DFT results

a mean-field microkinetic model on rev-vdW-DF2 (worse than guessing on published processes) predicts that thermal ALD of TiSi2 on Si-terminated C54-TiSi2(111) from Ti(N(CH3)2)3Cp, then Si2H6 (doses: 10 Pa for 2 s then 100 Pa for 10 s, with 5 s purges) (remark: this model missed its lab check; the model has no sink for the precursor's carbon, so any that stays limits growth; saturation is unsure, as dense layers rebuild the surface; no growth of TiSi2, with solid SiC favoured; that may be false, as this functional puts deposition too far uphill) has a net GPC (Si, 400 °C) of 0.00 atoms/nm² and a net GPC (Ti, 400 °C) of 0.00 atoms/nm².
a mean-field microkinetic model on RPBE//rev-vdW-DF2 (worse than guessing on published processes) gives the thermal ALD cycle TaF₅ → purge → SiH₃Cl → purge for TaSi₂ on the Si-terminated (101̄2) surface of TaSi₂ (doses: 10 Pa for 2 s then 100 Pa for 10 s, with 5 s purges) (remark: this model missed its lab check; some by-products' volatility is assumed; saturation is unsure, as dense layers rebuild the surface; no growth of TaSi2; that may be false, as this functional puts deposition too far uphill) a net GPC (Si, 100 °C) of 0.00 atoms/nm², a net GPC (Ta, 100 °C) of 0.00 atoms/nm², a net GPC (Si, 200 °C) of 0.00 atoms/nm², a net GPC (Ta, 200 °C) of 0.00 atoms/nm², a net GPC (Si, 300 °C) of 0.00 atoms/nm² and a net GPC (Ta, 300 °C) of 0.00 atoms/nm².
a mean-field microkinetic model on r²SCAN+rVV10//rev-vdW-DF2 (worse than guessing on published processes) gives WOF₄/SiH₃N(CH₃)₂ thermal ALD of WSi₂ (WOF₄ dosed first) on Si-terminated t-WSi₂(112) (t = tetragonal) (doses: 10 Pa for 2 s then 100 Pa for 10 s, with 5 s purges) (remark: this model missed its lab check; some by-products' volatility is assumed; saturation is unsure, as dense layers rebuild the surface; no growth of WSi2, with solid SiO2 favoured; that may be false, as this functional puts deposition too far uphill) a net GPC (Si, 400 °C) of 0.00 atoms/nm² and a net GPC (W, 400 °C) of 0.00 atoms/nm².